Relaxed structures from a DFT study of the reaction Cu(P(CH3)3)(Cp)* + H* → Cu(P(CH3)3)* + CpH* on Al-terminated θ-CuAl2(001) precovered with 16.4 H per nm²

They can include metastable forms and reference structures, such as a clean host or a free molecule. Learned potentials proposed many of the starting structures, and made any amorphous part.

A slab (Al80Cu30H30), relaxed in rev-vdW-DF2 with the first 60 atoms held:
140
Lattice="13.5152 0 0 0 13.5152 0 0 0 27.5" pbc="T T F"
Al 2.275 0.068 6
Al 5.474 0.428 6
Al 13.447 2.275 6
Al 3.131 2.635 6
Al 7.681 2.771 6
Al 10.88 3.131 6
Al 5.338 4.978 6
Al 8.537 5.338 6
Al 13.087 5.474 6
Al 2.771 5.834 6
Al 10.744 7.681 6
Al 0.428 8.041 6
Al 4.978 8.177 6
Al 8.177 8.537 6
Al 2.635 10.384 6
Al 5.834 10.744 6
Al 10.384 10.88 6
Al 0.068 11.24 6
Al 8.041 13.087 6
Al 11.24 13.447 6
Cu 0 0 7.218
Cu 9.461 1.352 7.218
Cu 5.406 2.703 7.218
Cu 1.352 4.055 7.218
Cu 10.812 5.406 7.218
Cu 6.758 6.758 7.218
Cu 2.703 8.109 7.218
Cu 12.164 9.461 7.218
Cu 8.109 10.812 7.218
Cu 4.055 12.164 7.218
Al 3.987 0.924 8.435
Al 7.186 1.284 8.435
Al 11.736 1.419 8.435
Al 1.419 1.779 8.435
Al 9.393 3.627 8.435
Al 12.591 3.987 8.435
Al 3.627 4.122 8.435
Al 6.826 4.482 8.435
Al 1.284 6.33 8.435
Al 4.482 6.69 8.435
Al 9.033 6.826 8.435
Al 12.232 7.186 8.435
Al 6.69 9.033 8.435
Al 9.889 9.393 8.435
Al 0.924 9.529 8.435
Al 4.122 9.889 8.435
Al 12.096 11.736 8.435
Al 1.779 12.096 8.435
Al 6.33 12.232 8.435
Al 9.529 12.591 8.435
Cu 0 0 9.653
Cu 9.461 1.352 9.653
Cu 5.406 2.703 9.653
Cu 1.352 4.055 9.653
Cu 10.812 5.406 9.653
Cu 6.758 6.758 9.653
Cu 2.703 8.109 9.653
Cu 12.164 9.461 9.653
Cu 8.109 10.812 9.653
Cu 4.055 12.164 9.653
Al 0.403 7.955 10.717
Al 2.474 10.389 10.705
Al 11.187 13.353 10.703
Al 2.296 0.147 10.753
Al 5.484 0.45 10.798
Al 13.47 2.303 10.827
Al 3.114 2.61 10.804
Al 7.704 2.828 10.782
Al 10.713 7.661 10.848
Al 5.854 10.654 10.771
Al 10.379 10.846 10.841
Al 10.741 3.188 10.93
Al 5.342 4.966 10.867
Al 8.567 5.364 10.86
Al 13.079 5.483 10.852
Al 2.769 5.836 10.871
Al 4.983 8.081 10.855
Al 8.149 8.526 10.908
Al 8.045 13.068 10.891
Al 13.345 11.295 10.978
Cu 0.04 0.033 12.083
Cu 9.466 1.289 12.103
Cu 5.414 2.694 12.104
Cu 1.341 4.085 12.117
Cu 10.793 5.419 12.118
Cu 6.727 6.626 12.139
Cu 2.741 8.044 12.144
Cu 12.158 9.413 12.112
Cu 8.146 10.819 12.122
Cu 4.045 12.155 12.105
H 11.527 8.018 12.645
Al 4.266 9.833 12.812
Al 11.728 1.464 12.88
Al 1.745 11.985 12.852
Al 3.647 4.13 13.002
H 7.47 7.778 12.952
Al 0.921 9.407 12.963
Al 7.186 1.367 13.075
Al 12.628 4.038 13.126
Al 9.846 9.403 13.121
Al 6.301 12.217 13.058
Al 9.44 12.63 13.337
Al 6.603 4.488 13.437
Al 1.472 6.299 13.405
Al 8.911 6.454 13.446
H 4.468 13.101 13.364
H 13.031 0.4 13.547
H 8.295 4.109 13.453
Al 4.624 6.95 13.492
H 13.427 7.01 13.621
H 11.115 12.293 13.615
H 2.556 1.154 13.656
Al 4.27 1.382 13.818
H 9.514 8.013 13.949
H 5.461 9.305 13.906
H 6.698 0.046 14.02
Al 1.657 2.578 13.991
H 12.145 2.638 14.031
Al 9.202 2.806 14.015
H 4.006 5.401 13.988
H 1.429 10.726 14.002
Al 11.925 10.873 14.047
Al 11.902 6.406 14.063
Al 7.056 9.901 14.116
H 3.26 3.194 14.486
H 7.711 2.075 14.582
H 12.682 4.909 14.626
H 10.436 10.142 14.596
H 6.265 11.395 14.594
H 1.867 6.014 14.935
H 8.572 5.979 14.937
H 8.914 12.779 14.853
H 6.127 4.474 14.964
H 4.833 7.405 15.01
H 4.695 1.173 15.342
H 0.847 2.348 15.34
H 10.069 3.141 15.301
H 11.426 7.178 15.368
H 7.662 9.246 15.43
H 12.792 11.149 15.351
